Task: estimate the r2SCAN+rVV10 result for BaAgSeI (space group R-3m).
Answer: me* in the ab plane 0.32 m_0 and electron effective mass along [001] 0.57 m_0

Q: What does r2SCAN+U give for CsMgCrF6 (space group P312)?
A: The me* in the ab plane is 14 m_0.

Q: What does r2SCAN give for Li2BeH4 (space group I-42m)?
A: The me* in the ab plane is 0.55 m_0 and the electron effective mass along [001] is 0.47 m_0.

Task: estimate the r2SCAN+U result for Ti4O3F9 (space group C2).
Answer: effective electron mass in the b direction 2.2 m_0, electron effective mass along an axis tilted 11 degrees from [101] 2.3 m_0 and electron effective mass along an axis tilted 13 degrees from [10−1] 3.0 m_0

Q: What does r2SCAN+rVV10 give for TlUBr6 (space group Cc)?
A: The a-axis electron effective mass is 3.9 m_0 and the effective electron mass in the b direction is 5.5 m_0.

Task: estimate the r2SCAN result for AgHgVO4 (space group C2).
Answer: electron effective mass at 7° from the c axis 0.91 m_0, effective electron mass in the b direction 1.6 m_0 and electron eff. mass (7° off the (100) normal) 3.0 m_0

Task: estimate the r2SCAN+rVV10 result for KCeTe2 (space group R-3m).
Answer: me* in the ab plane 12 m_0

Task: estimate the r2SCAN result for ErAsTe (space group Pnma).
Answer: effective electron mass in the b direction 0.18 m_0, electron effective mass along [001] 0.19 m_0 and a-axis electron effective mass 0.24 m_0

Q: What does r2SCAN give for aragonite-type NdBO3?
A: The a-axis electron effective mass is 1.1 m_0, the effective electron mass in the b direction is 2.0 m_0 and the electron effective mass along [001] is 5.3 m_0.

Task: estimate the r2SCAN+rVV10 result for K3Pm2TbSe6 (space group C2/m).
Answer: a-axis electron effective mass 0.46 m_0, effective electron mass in the b direction 0.46 m_0 and out-of-plane (⊥ ab) electron effective mass m* 0.72 m_0

Q: What does r2SCAN+rVV10 give for Na2Li2SrBi2 (space group R-3m)?
A: The me* in the ab plane is 0.12 m_0 and the electron effective mass along [001] is 0.080 m_0.

Q: What does r2SCAN give for CdZn2S3 (space group Cc)?
A: The electron eff. mass (2° off the (100) normal) is 0.19 m_0, the effective electron mass in the b direction is 0.19 m_0 and the electron effective mass at 2° from the c axis is 0.19 m_0.

Task: estimate the r2SCAN+rVV10 result for Rb6Ta4S25 (space group C2/c).
Answer: electron effective mass at 7° from the c axis 0.75 m_0, electron eff. mass (7° off the (100) normal) 2.4 m_0 and effective electron mass in the b direction 28 m_0

Q: What does r2SCAN give for Rb3SrMg2F9 (space group P-3m1)?
A: The me* in the ab plane is 0.49 m_0 and the electron effective mass along [001] is 0.50 m_0.

Task: estimate the r2SCAN result for KPaWO6 (space group Imma).
Answer: a-axis electron effective mass 0.65 m_0, electron effective mass along [001] 1.1 m_0 and effective electron mass in the b direction 2.1 m_0

Task: estimate the r2SCAN+rVV10 result for C8H18Si2 (space group P21/c).
Answer: electron effective mass along an axis tilted 19 degrees from [10−1] 2.3 m_0, effective electron mass in the b direction 2.6 m_0 and electron effective mass along an axis tilted 7 degrees from [101] 4.9 m_0

Task: estimate the r2SCAN+rVV10 result for C14H11Cl2NO (space group Cc).
Answer: electron effective mass along [001] 4.6 m_0 and effective electron mass in the b direction 11 m_0

Task: estimate the r2SCAN result for Li3CuH4 (space group Pmn2_1).
Answer: effective electron mass in the b direction 0.40 m_0, a-axis electron effective mass 0.53 m_0 and electron effective mass along [001] 0.84 m_0

Task: estimate the r2SCAN result for CuCrTiS4 (space group Cm).
Answer: effective electron mass in the b direction 0.46 m_0, electron eff. mass (21° off the (100) normal) 0.68 m_0 and electron effective mass at 21° from the c axis 6.9 m_0

Q: What does r2SCAN+U give for Na2CuMnCl6 (space group P1)?
A: The [110]-direction electron mass is 7.2 m_0 and the electron effective mass at 18° from the c axis is 27 m_0.

Task: estimate the r2SCAN+rVV10 result for Cs3RhO3 (space group Cmcm).
Answer: a-axis electron effective mass 1.1 m_0, effective electron mass in the b direction 4.8 m_0 and electron effective mass along [001] 12 m_0

Task: estimate the r2SCAN result for K3Ca3IO8 (space group R-3m).
Answer: me* in the ab plane 0.54 m_0 and electron effective mass along [001] 0.64 m_0

Task: estimate the r2SCAN+rVV10 result for RhOF (space group Pmmn).
Answer: effective electron mass in the b direction 0.15 m_0, a-axis electron effective mass 5.2 m_0 and electron effective mass along [001] 8.2 m_0

Q: What does r2SCAN+U give for NbW3(PO4)6 (space group P1)?
A: The electron effective mass at 11° from the c axis is 2.5 m_0, the electron eff. mass (16° off the (100) normal) is 3.3 m_0 and the electron effective mass along an axis tilted 21 degrees from [11−1] is 7.2 m_0.